First-principles data

a-InGaZnO4 (cooling rate 270 K/ps), Zn atom (bonded to 5 O at 1.94 to 2.37 Å), defect-free, quenched sample 4 | LAK on r2SCAN geometries (remark: such values missed their lab check; a learned potential made the glass) | nuclear quadrupole coupling constant C_Q of ⁶⁷Zn: 34.8 MHz